DFT results

Compound	Symmetry	System	Method	V/N [Å³/atom]
Pb2AlTaO6	Fm-3m	at 4.5 GPa	SevenNet-0 (machine-learned potential)	12.1